DFT results

| Formula | Space group | Theory | Volume [A^3/atom] |
|---|---|---|---|
| KMnInS3 | R3m, no. 160 | DFT-r2SCAN | 23.1 |
| LaFeI5Br | P1, no. 1 | r2SCAN+U+rVV10 | 39.7 |